Relaxed structures from a DFT study of Ga on Si's site next to Pt on Si's site in Si (Fd-3m)

They can include metastable forms, forms that only their symmetry keeps from distorting, and reference structures, such as a clean host or a free molecule. Many lattices were held, and may come from another functional. Learned potentials proposed many of the starting structures, and made any amorphous part.

A supercell with the defect (1 Ga, 1 Pt and 214 Si atoms, net moment 1 μB), relaxed in HSE06:
216
Lattice="16.3327 0 0 0 0 16.3327 0 -16.3327 0" pbc="T T T"
Si 11.583 -4.768 0.606
Pt 8.855 -1.96 0.593
Si 6.135 -15.675 0.671
Si 0.682 -15.649 0.681
Si 11.611 -15.626 0.68
Si 3.41 -12.939 0.678
Si 8.85 -12.933 0.68
Si 14.304 -12.915 0.68
Si 0.685 -10.208 0.681
Si 6.125 -10.211 0.682
Si 11.568 -10.207 0.68
Si 3.395 -7.494 0.688
Si 8.844 -7.483 0.685
Si 14.288 -7.484 0.678
Si 0.677 -4.766 0.681
Si 6.098 -4.788 0.71
Si 3.396 -2.045 0.683
Si 14.294 -2.04 0.68
Si 4.772 -14.303 2.044
Si 10.212 -14.299 2.031
Si 15.662 -14.278 2.04
Si 2.046 -11.573 2.041
Si 7.488 -11.572 2.041
Si 12.928 -11.57 2.039
Si 4.752 -8.862 2.044
Si 10.205 -8.847 2.041
Si 15.649 -8.849 2.039
Si 2.032 -6.131 2.044
Si 12.918 -6.111 2.026
Si 15.651 -3.402 2.041
Si 7.46 -0.76 2.029
Si 2.037 -0.682 2.043
Si 12.957 -0.655 2.043
Si 7.459 -6.153 2.057
Si 4.74 -3.414 2.053
Ga 10.215 -3.442 2.08
Si 3.402 -15.657 3.403
Si 8.859 -15.694 3.37
Si 14.309 -15.634 3.403
Si 0.685 -12.925 3.404
Si 6.128 -12.935 3.4
Si 11.566 -12.934 3.399
Si 3.397 -10.216 3.406
Si 8.845 -10.209 3.403
Si 14.285 -10.206 3.401
Si 0.671 -7.489 3.405
Si 6.104 -7.509 3.409
Si 11.557 -7.471 3.395
Si 3.386 -4.774 3.413
Si 8.771 -4.793 3.431
Si 14.278 -4.756 3.396
Si 6.101 -2.071 3.422
Si 0.677 -2.042 3.405
Si 11.583 -1.967 3.407
Si 7.485 -14.314 4.742
Si 2.042 -14.291 4.765
Si 12.93 -14.29 4.762
Si 4.764 -11.575 4.765
Si 10.207 -11.572 4.761
Si 15.649 -11.565 4.762
Si 7.481 -8.854 4.769
Si 2.037 -8.848 4.764
Si 12.921 -8.838 4.756
Si 4.757 -6.13 4.769
Si 10.187 -6.126 4.766
Si 15.64 -6.121 4.759
Si 2.033 -3.405 4.77
Si 7.459 -3.418 4.792
Si 12.917 -3.388 4.75
Si 4.752 -0.682 4.773
Si 10.212 -0.665 4.781
Si 15.652 -0.678 4.765
Si 0.683 -15.653 6.126
Si 6.127 -15.658 6.122
Si 11.567 -15.637 6.136
Si 3.404 -12.933 6.127
Si 8.848 -12.943 6.113
Si 14.291 -12.928 6.123
Si 0.679 -10.208 6.125
Si 6.123 -10.214 6.128
Si 11.565 -10.205 6.121
Si 3.398 -7.49 6.128
Si 8.841 -7.494 6.132
Si 14.284 -7.483 6.122
Si 0.671 -4.765 6.127
Si 6.104 -4.77 6.147
Si 11.558 -4.757 6.11
Si 3.396 -2.048 6.131
Si 8.845 -2.045 6.122
Si 14.288 -2.04 6.123
Si 4.767 -14.294 7.486
Si 10.207 -14.283 7.492
Si 15.653 -14.289 7.483
Si 2.041 -11.57 7.485
Si 7.485 -11.578 7.483
Si 12.93 -11.563 7.481
Si 4.762 -8.849 7.488
Si 10.206 -8.85 7.489
Si 15.648 -8.845 7.482
Si 2.037 -6.125 7.486
Si 7.482 -6.129 7.492
Si 12.921 -6.118 7.477
Si 4.752 -3.405 7.501
Si 10.205 -3.403 7.485
Si 15.648 -3.4 7.488
Si 2.043 -0.679 7.489
Si 7.488 -0.684 7.486
Si 12.928 -0.678 7.485
Si 3.408 -15.655 8.849
Si 8.847 -15.652 8.848
Si 14.292 -15.651 8.843
Si 0.682 -12.931 8.846
Si 6.127 -12.934 8.849
Si 11.57 -12.922 8.846
Si 3.403 -10.21 8.848
Si 8.845 -10.21 8.848
Si 14.291 -10.206 8.845
Si 0.677 -7.486 8.847
Si 11.566 -7.482 8.844
Si 8.845 -4.764 8.848
Si 14.284 -4.762 8.845
Si 0.685 -2.042 8.846
Si 11.568 -2.041 8.845
Si 6.123 -7.489 8.852
Si 3.396 -4.767 8.856
Si 6.125 -2.042 8.85
Si 2.046 -14.29 10.206
Si 7.487 -14.294 10.212
Si 12.933 -14.286 10.202
Si 4.765 -11.57 10.208
Si 10.209 -11.566 10.206
Si 15.654 -11.567 10.206
Si 2.041 -8.847 10.208
Si 7.485 -8.844 10.216
Si 12.929 -8.842 10.203
Si 4.765 -6.126 10.213
Si 10.207 -6.122 10.21
Si 15.649 -6.123 10.205
Si 2.046 -3.401 10.213
Si 7.488 -3.402 10.211
Si 12.927 -3.4 10.209
Si 4.769 -0.68 10.214
Si 10.209 -0.68 10.208
Si 15.659 -0.676 10.199
Si 0.685 -15.65 11.565
Si 6.131 -15.656 11.578
Si 11.574 -15.648 11.562
Si 3.406 -12.931 11.569
Si 8.85 -12.928 11.565
Si 14.293 -12.928 11.567
Si 0.681 -10.207 11.569
Si 6.127 -10.211 11.572
Si 11.57 -10.207 11.561
Si 3.404 -7.488 11.572
Si 8.848 -7.474 11.582
Si 14.29 -7.484 11.567
Si 0.685 -4.766 11.563
Si 6.127 -4.76 11.575
Si 11.566 -4.761 11.574
Si 3.41 -2.04 11.577
Si 8.849 -2.041 11.572
Si 14.303 -2.041 11.555
Si 4.767 -14.293 12.932
Si 10.218 -14.282 12.922
Si 15.66 -14.287 12.925
Si 2.046 -11.567 12.929
Si 7.488 -11.574 12.932
Si 12.933 -11.562 12.925
Si 10.207 -8.854 12.922
Si 4.768 -8.848 12.933
Si 15.653 -8.844 12.928
Si 2.042 -6.125 12.93
Si 12.93 -6.124 12.929
Si 4.772 -3.405 12.943
Si 10.21 -3.392 12.939
Si 15.663 -3.401 12.917
Si 2.042 -0.679 12.929
Si 7.498 -0.682 12.942
Si 12.952 -0.669 12.908
Si 7.484 -6.103 12.952
Si 3.4 -15.651 14.289
Si 8.865 -15.649 14.288
Si 14.3 -15.647 14.286
Si 0.684 -12.926 14.289
Si 6.13 -12.939 14.294
Si 11.574 -12.923 14.288
Si 3.407 -10.21 14.293
Si 8.847 -10.209 14.291
Si 14.292 -10.204 14.29
Si 0.682 -7.487 14.292
Si 6.126 -7.483 14.297
Si 11.567 -7.498 14.276
Si 3.401 -4.764 14.295
Si 14.309 -4.764 14.273
Si 8.857 -4.731 14.332
Si 0.682 -2.041 14.289
Si 6.135 -2.033 14.315
Si 11.608 -2.04 14.268
Si 12.954 -14.268 15.641
Si 15.659 -11.56 15.647
Si 10.212 -6.142 15.637
Si 15.652 -6.126 15.65
Si 12.957 -3.403 15.627
Si 10.295 -0.64 15.618
Si 2.042 -14.291 15.65
Si 7.498 -14.301 15.653
Si 4.77 -11.575 15.652
Si 10.209 -11.569 15.652
Si 2.042 -8.85 15.651
Si 7.488 -8.847 15.656
Si 12.928 -8.846 15.65
Si 4.75 -6.136 15.653
Si 2.037 -3.405 15.653
Si 7.454 -3.395 15.733
Si 4.75 -0.682 15.653
Si 15.655 -0.679 15.651
